Simulation summary

## α-cristobalite SiO2(101) at a single-silanol coverage of 4.9 groups/nm², etch step (*O)3Si(OCH3) + H2O(g) → (*O)3Si(OH) + CH3OH(g) (H2O replacing OCH3), simulation box with 1.63 nm² in-plane area
r2SCAN+rVV10 results
highest occupied level of the slab (before the step, relative to vacuum): -7.68 eV
lowest unoccupied level of the slab (before the step, relative to vacuum): -1.42 eV
change in the cell's outward dipole (at the transition state, from the surface before the step): 0.35 e Å

## Si(111), with one H on each top Si atom, etch step (*Si)Si(OH)3 + H2O(g) → *SiH + Si(OH)4(g) (H2O breaking the last Si-Si back bond; once the site has reacted with 2 H2O), 1.15 nm² cell
r2SCAN+rVV10 results
remark: its k-points omit Γ, so the gap may be too wide
highest occupied level of the slab (before the step, relative to vacuum): -4.86 eV
lowest unoccupied level of the slab (before the step, relative to vacuum): -3.36 eV